{"compound": "NH2/H-terminated AlN(10-10) (one NH2 on each surface Al, one H on each surface N)", "system": "band of the rock of NH2 bonded to Al (mixed with the wag of NH2 bonded to Al; the lower in wavenumber of 2 such; 4 modes per cell) at the reacting site after the step N-H* + HfCl4 → N-HfCl3* + HCl, cell area 0.9 nm²", "method": "r2SCAN+rVV10", "remark": "noisy force constants; the product may have lower forms; less sure, as it couples to atoms that were held", "intensity-weighted ⟨ν̃_harm⟩ [cm^-1]": 680, "harmonic frequency with H replaced by D [cm^-1]": 509}
{"compound": "Al(acac)I2 adsorbed on Al/Sc-terminated Al3Sc(111)", "system": "acac: acetylacetonate", "method": "optB88-vdW//rev-vdW-DF2", "remark": "the same calculation in rev-vdW-DF2 missed its lab check", "E_ad (negative = bound) [eV]": -2.44, "ΔE_f (vs. Al(s), CH4(g), H2O(g), HI(g), H2(g)) [eV]": -1.43}
{"compound": "clean Ge(001)-2×1", "system": "reaction H2O(g) → OH* + H* (dissociative adsorption) at the two atoms of one dimer (bare Ge and bare Ge), 2.56 nm² cell", "method": "RPBE//r2SCAN+rVV10", "remark": "not checked against measurements", "energy of adsorption before reaction, with negative values for bound states [eV]": -0.19, "energy of the product relative to the separated reactants [eV]": -0.62}
{"compound": "(101) surface of α-cristobalite SiO2 with a single-silanol density of 4.9 nm⁻²", "system": "N atom (in C9H22N3, which has no bond to the surface; bonded to H and 2 C; donating an H bond to O) of reacted N,N'-diisopropyl-N'',N''-dimethylguanidine (turned into C9H22N3 (with H from the slab, with no bond to the surface)), surface coverage 0.61 nm⁻²", "method": "r2SCAN+rVV10", "remark": "other products may be lower", "bond length d(N-H) [Å]": 1.06, "smallest bonded N–C distance [Å]": 1.33, "maximum N–C bond length [Å]": 1.47, "H···acceptor distance of the hydrogen bond donated to O [Å]": 1.63, "z coordinate relative to the highest non-hydrogen atom of the slab without adsorbate [Å]": 1.9}
{"compound": "NiSi", "space_group": "Pnma", "system": "Mg impurity, Δμ_i ≤ 0 and vacancy E_f ≥ 0 as the only bounds on the rich limits, no limits from other compounds", "method": "r2SCAN meta-GGA", "remark": "this method missed its lab check; this route is in doubt", "equilibrium activation energy for diffusion by the Si vacancy mechanism, relative to its most stable site (Ni-rich limit) [eV]": 2.16, "Si-rich equilibrium activation enthalpy of diffusion via V_Si, with its most stable site as the zero of energy [eV]": 3.11}
{"compound": "pair of neutral Ne and Pt atoms in vacuum", "system": "spin-polarized (unrestricted), lowest state found", "method": "scalar-relativistic r2SCAN", "N↑ − N↓ at 0.25 Å separation": 0.00, "N↑ − N↓ at 0.3 Å separation": 0.00, "N↑ − N↓ at 0.35 Å separation": 0.00, "N↑ − N↓ at 0.4 Å separation": 0.00, "N↑ − N↓ at 0.45 Å separation": 0.00, "N↑ − N↓ at 0.5 Å separation": 0.00}
{"compound": "vanadium on W's site in free-standing monolayer WSe2 (2H) under 2% biaxial tension", "method": "HSE06 hybrid DFT", "remark": "a hybrid suits the metal reservoir poorly; not checked against measurements", "E_f (q = 0) relative to bcc V and bcc W [eV]": -0.29}
{"compound": "transition state of the gas-phase reaction Ru(C2H5)Cp(CO)2 + SiH(NH2)3 → RuH(C2H5)(CO)2 + Si(NH2)3(cyclo[CHCHCHCHCH])", "system": "singlet path; second reactant: a molecular model of a hydride on nitride; surface modeled: silicon nitride", "method": "ωB97X-D3(BJ)", "remark": "another of the model's groups binds in the highest saddle, which may lie too low", "imaginary frequency magnitude [cm^-1]": 140, "d(Ru–Si) of the additional bond between the reactants [Å]": 2.48, "Ru-Si Mayer bond order (extra bond between the reactants)": 0.38, "d(Ru–N) of the additional bond between the reactants [Å]": 2.16, "Ru-N Mayer bond order (extra bond between the reactants)": 0.40, "Hirshfeld charge of the first reactant fragment [e]": -0.09}
{"compound": "(0001)-oriented wurtzite AlN between shorted (110)-oriented iridium electrodes", "system": "8-cation-plane slab, fcc Ir epitaxially strained to the slab, atomically abrupt contacts, no domain walls", "method": "r2SCAN+rVV10", "remark": "not checked against measurements", "out-of-plane zero-field polarization of the structure at the film center, relative to the layered hexagonal phase [μC/cm²]": 133.6, "D at the film center [μC/cm²]": 132.3, "ε_zz at the film center (relative to bulk at the same in-plane lattice) [%]": -0.1, "bulk-averaged out-of-plane polar cation–anion offset Δz_bulk [Å]": 0.59}
{"compound": "NH2* → NH* + H* on Ru(0001) at a NH precoverage of 9.8 nm⁻²", "system": "surface cell area 1.02 nm²", "method": "rev-vdW-DF2", "remark": "not checked against measurements; the layer rearranges into a higher form than its reference, and a lower one may exist", "reaction energy with each species adsorbed separately [eV]": 0.04}
{"compound": "AlBrCl adsorbed on Al-terminated γ-TiAl(110)", "method": "r2SCAN+rVV10//rev-vdW-DF2", "remark": "the same calculation in rev-vdW-DF2 missed its lab check; the slab's lower magnetic state isn't used", "formation energy taking Al(s), HBr(g), HCl(g) and H2(g) as the reference states [eV]": -3.76}
{"compound": "an isolated pair of neutral He and Cr atoms", "system": "lowest electronic state found, relative to the separate atoms", "method": "scalar-relativistic CCSD(T)", "remark": "not checked against measurements", "interatomic potential at 0.3 Å [eV]": 492.7, "interatomic potential at 0.35 Å [eV]": 336.6, "interatomic potential at 0.4 Å [eV]": 236.4, "interatomic potential at 0.45 Å [eV]": 170.7, "interatomic potential at 0.5 Å [eV]": 126.5, "interatomic potential at 0.6 Å [eV]": 74.67}
{"compound": "organosilicate glass (SiCOH) with two methyl groups to three Si (modelled as Si27C18O45H54)", "system": "one CO molecule, at one cell's bottleneck, centred 1.91 Å from the nearest atom of the undisturbed glass, closest contact C to H 2.48 Å", "method": "PBE0-D3(BJ) on r2SCAN+rVV10 geometries", "remark": "not checked against measurements; the glass is a bond-switching model; the top is approximate, as no saddle converged", "percolation barrier for permeation through the glass, measured from the free gas [eV]": -0.09, "bottleneck energy of the easiest diffusion path through the glass, relative to the most stable site [eV]": 0.15}
{"compound": "gaseous MoCpH2", "system": "name: (cyclopentadienyl)dihydridomolybdenum", "method": "ωB97M-V//ωB97X-D3(BJ)", "cation energy change on optimisation from the neutral molecule's geometry (cation isomerises) [eV]": -1.40, "energy change on structural relaxation of the anion after vertical electron attachment [eV]": -0.26}
{"compound": "Si dangling bond with three Si back-bonds in the near-interface region of Si(001) covered by HfO2", "system": "0.7 Å into the Si from interface 2, the lower (001) face of Si against HfO2, total charge 0, reaction: Si• + HCl → Si-Cl + H", "method": "r2SCAN+rVV10", "remark": "one path at one site in one model; the released atom ends up bonded, not free; not checked against measurements", "energy change from the isolated neutral dangling bond and gaseous HCl to the initial state [eV]": -0.13, "energy of the transition state with respect to the neutral dangling bond plus free HCl [eV]": -0.09, "ΔE of reaction, isolated reactants to isolated products [eV]": 0.12}
{"compound": "corundum (Al2O3)", "system": "Ge dopant on an Al site, charge 0, spin 1/2, about C3 symmetry, nucleus: O with 3 Al at 1.85 to 1.97 Å and 1 Ge at 2.12 Å, 2.12 Å from the atom with the most spin, mean of 3 alike", "method": "r2SCAN on HSE06 geometries", "remark": "this charge is never the stable one; in a test radical the isotropic part was over 25% off the all-electron value", "¹⁷O isotropic hyperfine coupling constant [MHz]": -55.8, "¹⁷O axial hyperfine parameter b with A∥ = a + 2b [MHz]": -10.0}
{"compound": "interstitial-type H defect near the interface of an orthorhombic Hf0.5Zr0.5O2(100) layer on non-crystalline Al2O3", "system": "2.5 Å from interface 2 in a-Al2O3, bonded to 1 O for q = +1 and to 2 Al for q = -1", "method": "HSE06 hybrid DFT", "remark": "one site in one model; this method missed its lab check; includes rebonding", "configuration coordinate displacement ΔQ for the +1/-1 transition [amu^½ Å]": 10.3}
{"compound": "gas-phase reaction AuMe3(NH3) → AuMe3 + NH3", "method": "CCSD(T)//PBE0-D3(BJ)", "bond strength as the dissociation enthalpy at T = 298 K [kJ/mol]": 109.9}
{"compound": "monoclinic HfO2", "system": "Pb dopant on a Hf site, charge -2, atom: Hf with 7 O at 1.95 to 2.26 Å, 4.0 Å from the defect", "method": "PBEsol ΔSCF on r2SCAN geometries", "remark": "such values missed their lab check, which had only other elements; the frozen core may make Hf's shifts 10 to 20% too large", "binding-energy shift of the Hf 4f photoemission peak from its position in the defect-free material [eV]": -0.60}
{"compound": "Ti(CH3NCH2)* dissociation to Ti* + CH3NCH2* over Si/Ti-terminated Ti5Si3(0001)", "method": "harmonic transition-state theory on r2SCAN+rVV10//rev-vdW-DF2", "remark": "the same calculation in rev-vdW-DF2 missed its lab check on barriers; run without spin, with rev-vdW-DF2's change with spin added", "200 °C forward rate constant, log10(k/s⁻¹)": 5.5, "300 °C forward rate constant, log10(k/s⁻¹)": 6.7, "400 °C forward rate constant, log10(k/s⁻¹)": 7.7}
{"compound": "O vacancy with added 2 H near the interface of amorphous SiO2 on amorphous InGaZnO4 (model 2)", "system": "1.2 Å into the a-InGaZnO4 from interface 1", "method": "HSE06 hybrid DFT", "remark": "one site in one model; one charge is only metastable; the glass itself may hold the carrier; the passivant doesn't stay bonded at the defect; the defect moves or rebonds away from this site; includes a wider rearrangement of the stack; an unsure charge correction; this method missed its lab check", "+4/+2 CTL referenced to the VBM of amorphous InGaZnO4 [eV]": 3.20}
{"compound": "Ir(111) with 3.9×10¹⁴ Br/cm² on its terrace", "system": "etch step *IrBr2 + *Br → IrBr3(g) (the Ir is an adatom, and takes Br from the terrace), 1.02 nm² surface cell", "method": "r2SCAN+rVV10", "remark": "not checked against measurements; a structure isn't fully relaxed", "reaction energy to the adsorbed product in its most stable configuration found [eV]": -0.08}
{"compound": "rutile phase of TiO2", "system": "(110) film strained 50% of the way to the lattice of SnO2, space group Ima2, the ideal rutile cell's axes a ≤ b, single domain at 0 K and fixed strain", "method": "DFT-LDA", "remark": "the same calculation in r2SCAN+rVV10 missed its lab check; the cell is polar, so this may be a frozen ferroelectric's response; its symmetry isn't settled; undoped rutile TiO2 comes out much too soft", "out-of-plane dielectric constant between fields of ±1 MV/cm": 65.8, "induced polarization along the film normal at E = 1 MV/cm [μC/cm²]": 5.73, "energy-storage density W at 1 MV/cm normal to the film [J/cm³]": 2.88}
{"compound": "elementary step CHNH* + * → CNH* + H* on tetragonal WSi2(112) with Si termination", "method": "r2SCAN+rVV10//rev-vdW-DF2", "remark": "not checked against measurements; the surface itself rearranges", "reaction energy with each species adsorbed separately [eV]": -0.10}
{"compound": "ZrCp(NMe2)3 adsorbed on hydroxylated anatase TiO2(001), with 4.7 terminal OH per nm²", "system": "coverage 0.78 per nm², reacted: ZrC11H24N3 (with H from the surface, on O)", "method": "RPBE-D3//r2SCAN+rVV10", "remark": "not checked against measurements; the real surface's reconstruction is left out; other products may be lower", "reaction energy for chemisorption from the gas, with reaction at the surface (negative = exothermic) [eV]": -2.13}
{"compound": "HCOOH adsorbate on a bare silicon (100) substrate, p(2×2) buckled-dimer surface", "system": "0.85 intact molecules per nm²", "method": "r2SCAN+rVV10", "remark": "at best metastable, as a reacted form is lower in r2SCAN+rVV10", "net Bader charge of the adsorbate [e]": -1.40, "VL shift upon adsorption [eV]": 0.29}
{"compound": "hexagonal GaN", "system": "Mg dopant on a Ga site, charge 0, spin 1/2, about C1 symmetry, nucleus: Ga with 4 N at 1.94 to 1.95 Å, 4.85 Å from the atom with the most spin", "method": "r2SCAN on HSE06 geometries", "remark": "may not be the lowest state of this charge; the cell is far too small for this state; the isotropic part lacks core polarization; in a test radical the isotropic part was over 25% off the all-electron value", "A_iso(⁶⁹Ga) [MHz]": -20.5, "anisotropic part (A∥ − a_iso)/2 of the ⁶⁹Ga hyperfine interaction [MHz]": 0.81}
{"compound": "polar Pca2₁ HfO2 containing Al on 6.25% of cation sites together with compensating O-site vacancies on 1.56% of O sites", "system": "(001)-oriented film at 0% epitaxial strain, biaxial, one Hf30Al2O63 special quasirandom structure, uniform switching through the t-phase", "method": "r2SCAN+rVV10", "remark": "the tetragonal structure is distorted", "saddle-point volume per cation site [Å3]": 33.00, "calculated bandgap energy (at the transition state) [eV]": 4.32}
{"compound": "breaking in water of the zirconium–oxygen bond of Zr(OH)3-OZr(OH)3, a cluster mimicking ZrO2, by NH2OH binding through its own oxygen", "system": "direct reaction in 1 M etchant without forming an adduct, 3 extra explicit solvent waters", "method": "r2SCAN-D4/SMD//B3LYP-D4", "remark": "this method missed its lab check; includes the metal's uptake of water; the metal may hold too few waters; forms with a further bridge, which can be much lower, were left out", "ΔG_RC relative to isolated reactants (T = 25 °C) [kJ/mol]": -79.5, "Gibbs energy of the transition state relative to the separated reactants (Zr-O forms and Zr-O breaks, 25 °C) [kJ/mol]": -32.3, "free energy of the product complex with respect to the isolated reactants at 25 °C [kJ/mol]": -51.5}
{"compound": "amorphous phase of In-Ga-Zn-O with 2:1:1 cation stoichiometry", "system": "O atom (of a hydroxyl; neighbours Ga at 1.95 Å (which has 5 O), Ga at 1.99 Å (6 O), Zn at 2.38 Å (5 O); H at 0.973 Å; 0.97 Å from the defect) at an O vacancy holding two H (charge +2; as one H on metal and a hydroxyl; the missing O was bonded to 4 In; nearest metals In at 2.0 Å, In at 2.3 Å, In at 2.4 Å, In at 2.7 Å and In at 3.6 Å)", "method": "r2SCAN meta-GGA", "remark": "such values missed their lab check; a learned potential made the glass", "¹⁷O quadrupole coupling C_Q (eQV_zz/h) [MHz]": -6.04, "EFG tensor asymmetry": 0.54}
{"compound": "gas-phase ion-pair formation e⁻ + MoCp(OMe) → Mo(OMe)⁺ + Cp⁻ + e⁻", "method": "r2SCAN-D4//ωB97X-D3(BJ)", "remark": "not checked against measurements", "thermochemical onset at 0 K [eV]": 9.36}
{"compound": "bare TiN(100)", "system": "reaction Ru(EtCp)(dmpd) → Ru(dmpd)* + EtCp* (Ru(EtCp)(dmpd) = (2,4-dimethylpentadienyl)(ethylcyclopentadienyl)ruthenium), 1.16 nm² cell", "method": "r2SCAN+rVV10", "remark": "not checked against measurements", "energy change of reaction from isolated reactants to adsorbed products [eV]": -0.95}